Calculations on ZnPbHg6S8 (Pm) with TASK yield an electron effective mass m* of 0.22 m₀.

With MACE-MPA-0 (machine-learned potential), we obtain for rhombohedral ZnPbO3 (R32) (ordered, space group R32, 57% unlike pairs) a formation enthalpy of -1.20 eV atom⁻¹.

Calculations on trigonal HfV2SiC4 (P3m1) with DFT (r2SCAN) yield an average volume per atom of 12.1 A^3/atom.

With HSE12s, we obtain for tetragonal UCu2Sn2 (P4/nmm) a DOS near EF (about ±0.2 eV) of 0.271 states/eV per atom, a spin polarisation in the vicinity of the Fermi level of 10.71 % and a maximum local spin moment of 2.811 μ_B.

Calculations on orthorhombic Ca4N2Se (Cmcm) (P = 20 GPa) with hybrid DFT (HSE06) yield a calculated minimum direct band gap of 2.199 eV.

With MS-PBEl, we obtain for orthorhombic BeAg2GeSe4 (Fmm2) (remark: doubtful: it includes the strain energy of another functional's geometry) a total-energy difference E − E(ordered I-4) of 54.69 meV per atom.

With DFT (PBEsol), we obtain for SrBaHfVO6 (F-43m) (spins alternating (001) planes) an average volume per atom of 12.7 A^3/atom.

With DFT (r2SCAN), we obtain for rhombohedral HgMg3Se2Te2 (R3m) an electron effective mass m* of 0.14 m₀.

With mBJ, we obtain for CaH2 (Fm-3m) (started as Pa-3) a calculated VBM–CBM gap of 2.79 eV.

Calculations on AgCd2InSe4 (I-42m) with GW (G0W0 from PBE) yield a calculated minimum direct band gap of 0.826 eV.

Calculations on BaNiO2 (Cmcm) with hybrid DFT (HSE06) yield a calculated VBM–CBM gap of 2.92 eV.

With optB88-vdW, we obtain for Y2ZnMnO6 (C2/m) (no spin) (remark: doubtful: it includes the strain energy of another functional's geometry) an energy referenced to the solution from a ferromagnetic initial guess of 1583 meV per Mn atom.

With RS-DDH, we obtain for CF4 (C2/c) (at 8 GPa) a calculated VBM–CBM gap of 16.75 eV.

Calculations on trigonal W2VS5Te (P3m1) (same cell size and shape as W2ZrS5Te) with DFT (r2SCAN) yield a calculated VBM–CBM gap of 0.00 eV.

With DFT (PBEsol), we obtain for MnCu4Hg5 (P4/mmm) (+2.4% biaxial strain in the (001) plane, other dimensions held) (remark: doubtful) a strain energy Es of 11.27 meV per atom.

With MACE-MPA-0 (machine-learned potential), we obtain for orthorhombic Ti2NiAl3 (Cmmm) an average volume per atom of 14.8 A^3/atom.

Calculations on orthorhombic Na2MnS2 (Ibam) (same cell size and shape as Na2CoS2) with DFT-LDA yield a net spin moment of 0.99 μB/atom.

With DFT (r2SCAN), we obtain for cubic TaWNiAl (F-43m) a DOS near EF (about ±0.2 eV) of 0.625 states/eV per atom, an average vF of 2.027 10⁵ m/s, a VRH shear modulus G of 67.52 GPa, a polycrystalline Young's modulus (Hill) of 182.1 GPa, an elastic stiffness constant C11 of 282.7 GPa and an elastic stiffness constant C12 of 159.8 GPa.

In experiments on Ta2O5 (phase not stated), the band gap is 4.0 eV (n-type). Calculations on monoclinic tantalum pentoxide (Ta2O5) (C2/m) (P = 12 GPa) with hybrid DFT (HSE06) yield a calculated VBM–CBM gap of 3.62 eV.

Calculations on Se2Br (C2/m) (on the lattice of Se2Cl) with B1WC yield a calculated VBM–CBM gap of 1.14 eV.

With DFT (r2SCAN), we obtain for trigonal In4Ga2P3As3 (P3m1) a transverse sound velocity vt of the polycrystalline aggregate of 2.659 km/s and a Debye temperature from elastic constants of 300.6 K.

Calculations on monoclinic Ca2La2Pd2CuAg (Cm) (P = 1.5 GPa) with hybrid DFT (HSE06) yield a DOS near EF (about ±0.2 eV) of 0.559 states/eV per atom.

Calculations on Lu2CN2O2 (P-3m1) with PBEsol+SOC yield an electron effective mass m* of 0.62 m₀.

With PET-OMat-S+D3(BJ) (machine-learned potential), we obtain for monoclinic C3H3BrN2O3 (P21/m) an average volume per atom of 12.3 A^3/atom.